First-principles data

Calculations on Pd4In in Imma, orthorhombic (at the lattice parameters of Au4In) with DFT (LDA) yield a density of electronic states g(E) within roughly 0.2 eV on either side of the Fermi level of 0.948 states/eV per atom.

With DFT (PBEsol), we obtain for TiReAs2 in Pmc21 a density of electronic states g(E) within roughly 0.2 eV on either side of the Fermi level of 0.551 states/eV per atom.

With optPBE-vdW, we obtain for InBPSb in P222_1, orthorhombic (remark: doubtful: it relaxed to a cell whose proportions differ from the given one's by over 8%) a density of electronic states g(E) within roughly 0.2 eV on either side of the Fermi level of 0.352 states/eV per atom.

Calculations on Co2AlSn2 in P-3m1 (+2% biaxial strain in the (10-10) plane, other dimensions held) with DFT (PBEsol) yield a density of electronic states g(E) within roughly 0.2 eV on either side of the Fermi level of 0.382 states/eV per atom, an E_strain of 12.05 meV/atom and a mean in-plane stress σ∥ (positive = tensile) of 5.829 GPa.

With vdW-DF-C09, we obtain for Rh3NiAl6 in Amm2, orthorhombic a density of electronic states g(E) within roughly 0.2 eV on either side of the Fermi level of 0.444 states/eV per atom.

Calculations on NbAu2 in P6/mmm, hexagonal (-1.5% equibiaxial strain in (11-20)) with DFT (LDA) yield a density of electronic states g(E) within roughly 0.2 eV on either side of the Fermi level of 0.326 states/eV per atom.

Calculations on Ti2AlC in R3m, rhombohedral with DFT (r2SCAN) yield a density of electronic states g(E) within roughly 0.2 eV on either side of the Fermi level of 0.332 states/eV per atom and a ⟨vF⟩ of 4.358 10⁵ m/s.

With DFT (LDA), we obtain for CuAu-type NbIr a density of electronic states g(E) within roughly 0.2 eV on either side of the Fermi level of 0.806 states/eV per atom, a ⟨vF⟩ of 6.241 10⁵ m/s, a G_VRH of 117.7 GPa, a VRH-averaged elastic modulus E of 312.5 GPa, a stiffness matrix element C11 of 487.1 GPa and a stiffness matrix element C12 of 151.1 GPa. Experiment gives it a Young's modulus of 268 GPa (L1_0).

Calculations on Fe4PtNi in P6/mmm (+2% biaxial strain in the (0001) plane) with PBEsol+SOC yield a density of electronic states g(E) within roughly 0.2 eV on either side of the Fermi level of 1.363 states/eV per atom, a maximum spin magnetic moment on a single atom of 2.043 μ_B and a highest atom-resolved orbital moment mL in absolute value of 0.058 μ_B.

Calculations on Nb2Se in P4/nmm, tetragonal ((001) plane strained biaxially by +2%, remaining dimensions unchanged) with r2SCAN+D3(BJ) yield a density of electronic states g(E) within roughly 0.2 eV on either side of the Fermi level of 0.577 states/eV per atom, an E_strain of 16.68 meV/atom and a mean in-plane stress σ∥ (positive = tensile) of 6.827 GPa.

With DFT (LDA), we obtain for Ru3Ge in P6_3/mmc, hexagonal (at the lattice parameters of Fe3Ge) a density of electronic states g(E) within roughly 0.2 eV on either side of the Fermi level of 1.245 states/eV per atom.

Calculations on TaMnPt6 in P4/mmm, tetragonal with DFT (r2SCAN) yield a density of electronic states g(E) within roughly 0.2 eV on either side of the Fermi level of 0.465 states/eV per atom, a DOS spin polarization near EF of 4.49 %, a maximum spin magnetic moment on a single atom of 4.329 μ_B and an orbital part of the moment on the most strongly magnetic element of 0.019 μ_B.